DFT results

With DFT (PBEsol), we obtain for (Bi, Sc) co-substituted perovskite CaTiO3 (2 Bi on Ca sites and 2 Sc on Ti sites per 8 formula units) (one quasi-random cell, stress-free) (remark: not checked against measurements; the perovskite cell's tilts and polarity may come from its cation order) a formation energy relative to 0.75 perovskite CaTiO3 + 0.25 perovskite BiScO3 of 87.1 meV per formula unit.